elpasolite Cs2KCuF6: calculated and measured properties

### Lattice constant a
| source | value | notes |
|---|---|---|
| r2SCAN meta-GGA | 8.947 Å | calculated |
| HSE06 hybrid DFT | 9.026 Å | calculated |
| experiment | 8.894 Å | diffraction |